| formula | case | functional | remark | result |
|---|---|---|---|---|
| acetic acid adsorbed on α-cristobalite SiO2(101) with 4.9 Si-CH3 per nm² | coverage 0.61 per nm², intact | r2SCAN+rVV10 | not checked against measurements | adsorption energy (negative if bound) -0.50 eV |
| β-ZrSi | - | RPBE + Boltzmann transport | the same calculation in r2SCAN missed its lab check | phonon-limited resistivity at 295 K (along a) 15.2 μΩ cm; phonon-limited resistivity at 295 K (along b) 14.7 μΩ cm; phonon-limited resistivity at 295 K (along c) 11.5 μΩ cm; phonon-limited resistivity at 295 K (averaged over directions) 13.6 μΩ cm |
| the reaction CHCHCHCC* → CHCHCC* + CH* on Al-terminated Al3Ta(110) | - | harmonic transition-state theory on r2SCAN+rVV10//rev-vdW-DF2 | the same calculation in rev-vdW-DF2 missed its lab check on barriers | log10 of the forward rate constant in s⁻¹ (200 °C) -4.9; log10 of the forward rate constant in s⁻¹ (300 °C) -1.8; log10 of the forward rate constant in s⁻¹ (400 °C) 0.4; log10 of the backward rate constant in s⁻¹ (300 °C, per site at unit coverages) 1.9 |
| clean (100) surface of TiN | surface Ti atom (bonded to 5 N, and to O of the adsorbate; 0.2 Å above the adsorbate-free surface's top heavy atom) beside the adsorbed product of the step MoO2Cl2 → MoO2Cl* + Cl*, surface coverage 0.86 nm⁻² | PBEsol ΔSCF on r2SCAN+rVV10 geometries | its lab check passed, but had no case like this; its calibration, in a metal, may not carry over; the product may have lower forms | core-level Ti 2p3/2 binding energy (from the Fermi level, calibrated to one measured line) 455.29 eV |
| gas-phase reaction InMe2(iBu) → InMe2 + iBu | - | r2SCAN-D4//PBE0-D3(BJ) | not checked against measurements | bond dissociation enthalpy at 298 K 224.0 kJ/mol |
| gas-phase reaction CHCCHCCCHCHO → CHCCHCCCH + HCO | - | a collision-limit estimate on ωB97M-V//PBE0-D3(BJ) with Lindemann falloff | not checked against measurements | log10 of an upper bound on the rate constant in s⁻¹ (300 °C, in 100 Pa of N2) -10.3 |
| intermediate of the gas-phase ligand exchange MoO2Cl2 + Al(N(CH3)2)3 → MoO2(N(CH3)2)Cl + Al(N(CH3)2)2Cl | singlet state, old and new bonds both present | PW6B95-D3(BJ)//ωB97X-D3(BJ) | not checked against measurements | enthalpy at 298 K relative to the separated reactants -135.1 kJ/mol |
| freestanding (110)-oriented tetragonal Hf0.5Zr0.5O2 (P42/nmc) thin film with a thickness of 6 cation layers | indexed on a 3.6 × 3.6 × 5.2 Å cell, Hf and Zr in alternate planes, at +1.5% biaxial strain, bare, held to its symmetry | HSE06 on r2SCAN+rVV10 geometries | not checked against measurements; keeps its phase only while its symmetry is held | surface energy (mean of both faces, relative to the equally strained crystal) 1.91 J/m²; energy relative to the bulk monoclinic (P21/c) phase without strain 682.2 meV per cation; magnitude of the difference between its faces' vacuum levels 0.00 eV |